Compound & Case & Functional & Remark & Shift in adsorption energy vs. the clean surface (positive if weaker) [eV] \\
\hline
Al(CH3)3 adsorbed on Al-terminated RuAl(100) precovered with 1.9 chd per nm² & 1.61 nm² cell, chd: 1,3-cyclohexadiene & optB88-vdW//rev-vdW-DF2 & the same calculation in rev-vdW-DF2 missed its lab check on clean surfaces; the clean surface's cell may differ in width & -0.09 \\
Rh(acac)(cod) adsorbed on Rh(211) precovered with 5.6 Al per nm² & 1.78 nm² cell, acac: acetylacetonate, cod: 1,5-cyclooctadiene & RPBE//rev-vdW-DF2 & the same calculation in rev-vdW-DF2 missed its lab check on clean surfaces; it may split as it lands; the clean surface was searched harder than the layer & -0.24 \\